DFT results

C substituting for Si at the Σ5 (310)[001] symmetric tilt grain boundary in fluorite NiSi2 (substituting on the most open Si site, one solute atom per 0.92 nm²) was studied in DFT-r2SCAN (remark: not checked against measurements), where its segregation energy relative to a substitutional site in bulk NiSi2 (negative = favorable segregation) equals -2.12 eV.